Within ωB97M-V//ωB97X-D3(BJ), dissociative electron attachment to gas-phase GeClBr yielding GeCl⁻ + Br (remark: not checked against measurements) is found to have a thermochemical threshold energy at 0 K of 2.16 eV.
An O atom (bonded to 2 In and 2 Zn; 2.85 Å from the defect) at interstitial H (charge -1; as H on metal; nearest metals Ga at 1.6 Å, Zn at 2.1 Å, In at 3.1 Å, Zn at 3.2 Å and In at 3.3 Å) in amorphous indium gallium zinc oxide with an atomic ratio of In:Ga:Zn = 3:1:2 was studied in HSE06 on r²SCAN geometries (remark: such values missed their lab check; a learned potential made the glass; usually not the lowest form at this charge; includes a lasting rearrangement of the glass), where its quadrupole coupling C_Q of ¹⁷O equals -2.09 MHz.
gaseous TiCl(OH)⁻ (doublet, anion of: chloro(hydroxo)titanium) was studied in ωB97X-D3(BJ), where its harmonic wavenumber (mode 1 of 6 in ascending order) equals 48 cm-1, its harmonic wavenumber (mode 2 of 6 in ascending order) equals 260 cm-1, its harmonic wavenumber (mode 3 of 6 in ascending order) equals 287 cm-1, its harmonic wavenumber (mode 4 of 6 in ascending order) equals 330 cm-1, its harmonic wavenumber (mode 5 of 6 in ascending order) equals 657 cm-1 and its harmonic wavenumber (mode 6 of 6 in ascending order) equals 4042 cm-1.
Within HSE06 hybrid DFT, Cu on Hf's site in monoclinic HfO2 (space group P21/c) (net spin 1 μB at charge -2 and 0 μB at charge -3) is found to have a transition level above valence band (-2/-3) of 4.36 eV and a transition level below conduction band (-2/-3) of 1.36 eV.
Within GGA-PBEsol, a 2-atom Ir cluster on bare β-Mo₂N(001) (unreacted with the surface) (remark: the same calculation in r2SCAN+rVV10 missed its lab check; rests on an intact structure that is metastable against reacting with the surface) is found to have an energy of the heaped or upright form less the flat-lying form of 2.09 eV.
Within r2SCAN meta-GGA, an O atom (bonded to 1 In, 1 Ga and 2 Zn; 2.99 Å from the defect) at an O vacancy (charge 0; the missing O was bonded to 3 In and 1 Zn; nearest metals Zn at 1.7 Å, In at 1.8 Å, In at 2.2 Å, In at 2.6 Å and Zn at 3.5 Å) in amorphous indium gallium zinc oxide with an atomic ratio of In:Ga:Zn = 2:1:1 (remark: not checked against measurements; a learned potential made the glass; with the core hole its sign may differ) is found to have an initial-state O 1s binding-energy shift (relative to its element's mean in the defect-free film) of -0.29 eV and an initial-state O 1s binding-energy shift (relative to the same atom without the defect) of -0.02 eV.
the gas-phase dissociation IrF5⁻ → IrF4⁻ + F was studied in ωB97M-V//ωB97X-D3(BJ) (remark: not checked against measurements), where its dissociation energy at 0 K equals 2.64 eV.
Within RPBE//rev-vdW-DF2, the elementary step SiHF* + * → SiH* + F* on Mo₅Si₃(110) with Si termination is found to have an activation barrier from the adsorbed reactant of 0.95 eV.
Within rev-vdW-DF2, CHC(ads) → CH(ads) + C(ads) on θ-CuAl₂(001) with Al termination (remark: this method missed its lab check; the surface itself rearranges) is found to have an activation barrier from the adsorbed reactant of 0.93 eV.
Within HSE06 hybrid DFT, the F–F complex (F_O–Fᵢ) in monoclinic ZrO₂ (in its lowest form at each charge) (remark: the supercell may bias an open shell's anisotropy; not checked against measurements) is found to have a change in formation energy at a hydrostatic volume change of -1.5% (charge -1, Fermi level at the valence band top) of 49 meV, a change in formation energy at a hydrostatic volume change of +1.5% (charge -1, Fermi level at the valence band top) of -29 meV, a change in formation energy at -2% biaxial strain in the (001) plane (charge -1, Fermi level at the valence band top) of 148 meV, a change in formation energy at +2% biaxial strain in the (001) plane (charge -1, Fermi level at the valence band top) of -74 meV, a change in formation energy at -1% strain under uniaxial stress along [100] (charge -1, Fermi level at the valence band top) of -6 meV and a change in formation energy at +1% strain under uniaxial stress along [100] (charge -1, Fermi level at the valence band top) of 0 meV.
Within rev-vdW-DF2, the reaction Al(hfac)(CH3)* → Al(hfac)* + CH3* on Cu(111) (hfac: hexafluoroacetylacetonate) is found to have a Al-C distance in the transition state (breaking bond) of 2.79 Å, a magnitude of the transition state's imaginary frequency (rigid slab) of 97 cm-1, a net Bader charge on the adsorbate in the transition state of 0.41 e and a zero-point correction to the forward barrier of -0.03 eV.
amorphous indium gallium zinc oxide (In:Ga:Zn = 1:1:4 in atomic ratio) with interstitial hydrogen (mean over samples, Fermi level at the conduction band minimum, against ½H2) was studied in HISS (remark: a learned potential made the glass; the activation energy is too high, to judge by measurements), where its lowest formation energy plus long-range migration barrier (charge +1) equals 0.70 eV.
The reaction Hf(NMe2)4 → Hf(NMe2)3* + NMe2* (Hf(NMe2)4 = tetrakis(dimethylamido)hafnium) on amorphous Ta2O5 with 4.7 OH per nm² (1.27 nm² cell) was studied in optB88-vdW//r²SCAN+rVV10 (remark: r2SCAN+rVV10 missed its lab check on barriers; crowded by its periodic images; one patch of a glass that a learned potential made; the slab has a lower form), where its activation barrier (from the adsorbed state) equals 0.11 eV and its transition-state energy (relative to the separated reactants) equals -2.07 eV.
Within ωB97M-V without VV10//ωB97X-D3(BJ), gaseous InCl2(OSiMe3) (name: dichloro(trimethylsiloxo)indium) (remark: not checked against measurements) is found to have a mean static electronic polarizability of 18.7 Å³.
Within r2SCAN meta-GGA, an O atom (bonded to 3 In; to 4 In without the defect; 2.76 Å from the defect) at an O vacancy holding one H (charge +1; as H on metal; the missing O was bonded to 4 In; nearest metals In at 1.9 Å, In at 2.2 Å, In at 2.3 Å, In at 2.5 Å and In at 3.7 Å) in In₂O₃ in the amorphous state (remark: not checked against measurements; a learned potential made the glass; without the cell's charged background, about 0.2 eV higher per unit of positive charge; with the core hole its sign may differ) is found to have an initial-state O 1s binding-energy shift (relative to its element's mean in the defect-free film) of 0.07 eV and an initial-state O 1s binding-energy shift (relative to the same atom without the defect) of 0.29 eV.
Within harmonic transition-state theory on rev-vdW-DF2, the reaction Ru(acac)3* → Ru(CH3C(O)CHC(CH2)O)(acac)2* + H* on Ru(0001) precovered with 7.5 H per nm² (1.59 nm² cell, acac: acetylacetonate) (remark: this method missed its lab check on clean surfaces' barriers; any barrier to entering the layer is left out; may be too fast, as any rise to the separated fragments isn't counted) is found to have a log10 of the reaction probability per collision from the gas (300 °C, if the layer doesn't block it) of 0.0.
Within CCSD(T)//ωB97X-D3(BJ), gaseous Ir(NH2) (name: amidoiridium) (remark: not checked against measurements; not a one-electron transition, so may not be a spectrum's first strong band) is found to have a vertical ionization energy of 8.12 eV.
A C atom (in C6H18HfN3; bonded to 3 H and N; one of 6 alike) of the adsorbed product of the step Si-H* + Hf(NMe2)4 → Si-Hf(NMe2)3* + HNMe2 on 4H-SiC(0001) surface with each topmost Si atom capped by one H atom (coverage 1.02 per nm²) was studied in r²SCAN on r²SCAN+rVV10 geometries (remark: the product may have lower forms), where its Bader charge of C (ground state) equals 0.38 e, its Bader charge of C (with the core hole, counting its charge) equals -0.76 e and its adsorbate's gain of Bader electrons with the core hole (which overstates the charge transfer) equals 0.15.
The reaction Si2H6(g) → SiH3* + SiH3* (dissociative adsorption) at two neighbouring top atoms (bare Si and bare Si) on Si(111) surface with all other surface sites capped by H (1.15 nm² cell) was studied in transition-state theory on r²SCAN+rVV10 (remark: this method missed its lab check on barriers), where its log10 of the rate constant of crossing the barrier in s⁻¹ (from the adsorbed state, 800 °C) equals 9.4.
gaseous ZnFBr (name: bromofluorozinc) was studied in CCSD(T)//ωB97X-D3(BJ) (remark: not checked against measurements), where its adiabatic ionization energy equals 11.16 eV, its vertical electron affinity equals 0.35 eV, its adiabatic electron affinity equals 1.01 eV and its anion vertical detachment energy equals 2.27 eV.
Within RPBE ΔSCF on r²SCAN+rVV10 geometries, a surface Ir atom (bonded to 9 Ir, and to O of the adsorbate; 1.2 Å below the adsorbate-free surface's top heavy atom) beside reacted AlMe2(OiPr) (split into C4H10AlO (on Ir and O) and CH3 (on O)) on Ir(111)-(2×2) with 0.25 ML of O in fcc sites (coverage 0.98 per nm²) (remark: its lab check passed, but had no case like this; other products may be lower) is found to have a core-level Ir 4f7/2 binding energy (from the Fermi level, calibrated to one measured line) of 60.77 eV and a core-level Ir 4f7/2 binding-energy shift (relative to the substrate's own line) of -0.04 eV.
Within rev-vdW-DF2//r²SCAN+rVV10, MoO2Cl2 adsorbed on a full inhibitor layer of methanethiol (bound by MeSH → CH3S* + ½ H2; 7.8 per nm²) on Mo(110) (clean surface) (1.54 nm² cell) (remark: not checked against measurements; the adsorbed precursor is ionized, so this holds only at about one per cell) is found to have a molecular adsorption energy (negative if bound) of -0.98 eV.
an antiparallel bilayer of ZrS2 on GaSe in AbbA AcB stacking (sites lettered from the bottom, anions in capitals, strained to a common lattice) was studied in HSE06-D3(BJ) on r²SCAN+rVV10 geometries (remark: not checked against measurements), where its electrostatic potential step (vacuum above minus below) equals -79.2 mV.
Within LAK on r²SCAN geometries, an O atom (bonded to 3 Ga; 3.24 Å from the defect) at interstitial H (charge -1; as a hydroxyl; nearest metals Ga at 2.6 Å, Ga at 2.6 Å, Ga at 2.8 Å, Ga at 2.8 Å and Ga at 2.9 Å) in Ga₂O₃ in the amorphous state (remark: such values missed their lab check; a learned potential made the glass; metals trap two of the electrons, and in HSE06 such forms are almost never as stable as charge +1) is found to have a quadrupole coupling C_Q of ¹⁷O of 5.22 MHz.
Within transition-state theory with Eckart tunneling on ωB97M-V//ωB97X-D3(BJ), MoO₂I₂ + SiCl₂ → MoO₂(SiCl₂I)I (insertion, gas phase) (remark: this method missed its lab check on rates; a lower saddle may exist; overstated, as the saddle lies below the reactants; may be far slower at low pressure) is found to have a log10 of the rate constant in cm³ molecule⁻¹ s⁻¹ (100 °C, high-pressure limit) of -9.6, a log10 of the rate constant in cm³ molecule⁻¹ s⁻¹ (200 °C, high-pressure limit) of -9.6, a log10 of the rate constant in cm³ molecule⁻¹ s⁻¹ (300 °C, high-pressure limit) of -10.1 and a log10 of the rate constant in cm³ molecule⁻¹ s⁻¹ (400 °C, high-pressure limit) of -10.9.
Within rev-vdW-DF2, Cp-covered W(110) (1.78 nm² cell) is found to have a work function (2.2 per nm²) of 3.62 eV, a mean Bader charge per adsorbate (2.2 per nm²) of -1.16 e, a work function (2.8 per nm²) of 3.55 eV, a mean Bader charge per adsorbate (2.8 per nm²) of -1.22 e, a work function (3.4 per nm²) of 3.50 eV and a mean Bader charge per adsorbate (3.4 per nm²) of -1.21 e.
Within HSE06 on r²SCAN geometries, Zr substituting for In at the (110) antiphase boundary in InAs (space group F4̄3m, #216) (after sliding sideways from the ideal structure, charge +1) (remark: not checked against measurements; the reference site may not be converged) is found to have a segregation energy (on the site nearest the fault plane, negative if bound) of 0.800 eV and a segregation energy (on the lowest site near the fault, negative if bound) of 0.014 eV.
A Ti atom (in C6H18N3Ti; bonded to 3 N, and to O of the surface) of reacted Ti(NMe2)4 (split into C6H18N3Ti (on O and Zn) and C2H6N (on Ga)) on bare amorphous InGaZnO₄ substrate (coverage 0.86 per nm²) was studied in HSE06 ΔSCF on r²SCAN+rVV10 geometries (remark: its lab check passed, but had no case like this; one small patch, and a learned potential made the glass; its calibration, in a metal, may not carry over; other products may be lower; less sure, as electrons probably drifted into a level that the hole pulls down; less sure for a transition metal in a compound), where its core-level Ti 2p3/2 binding energy (from the vacuum level of the adsorbate-free surface, calibrated to one measured line) equals 462.81 eV.
Within PBEsol ΔSCF on r²SCAN+rVV10 geometries, a surface Ga atom (bonded to 3 As, and to Cl of the adsorbate; 0.2 Å below the adsorbate-free surface's top heavy atom) beside reacted SiCl4 (split into Cl3Si (on As) and Cl (on Ga)) on clean GaAs(110) slab (coverage 0.74 per nm²) (remark: its lab check passed, but had no case like this; its calibration, in a metal, may not carry over; other products may be lower) is found to have a core-level Ga 2p3/2 binding energy (from the vacuum level of the adsorbate-free surface, calibrated to one measured line) of 1121.82 eV.
A substitutional La impurity at the Ge site in GeSi₃ (space group P4̄m2, #115) (an ordered alloy) was studied in DD-RSH-CAM (remark: this method missed its lab check), where its highest stable charge equals 1 e and its lowest stable charge equals -1 e.
Cu at the coincidence interface of Ru(0001) with Si-terminated 3C-SiC(111) (substituting on the most open Ru site, one solute atom per 0.76 nm², matched at 4:3 surface cells, rotated by 30°, SiC strained by 1.4% and 1.4%) was studied in r2SCAN meta-GGA (remark: not checked against measurements; an idealized interface, with no sites tried inside the SiC), where its segregation energy from a substitutional site in bulk Ru (negative if bound) equals -0.55 eV.
A surface Ta atom (bonded to 10 Ta, and to C and O of the adsorbate; 0.1 Å above the adsorbate-free surface's top heavy atom; one of 4 alike) beside the adsorbed product of the step Ru(dmbd)(CO)3 → Ru(dmbd)(CO)2* + CO* (dmbd = 2,3-dimethylbutadiene) on bare Ta(110) slab (coverage 0.81 per nm²) was studied in PBEsol ΔSCF on r²SCAN+rVV10 geometries (remark: its lab check passed, but had no case like this; the product may have lower forms), where its core-level Ta 4f7/2 binding energy (from the Fermi level, calibrated to one measured line) equals 22.20 eV and its core-level Ta 4f7/2 binding-energy shift (relative to the substrate's own line) equals 0.64 eV.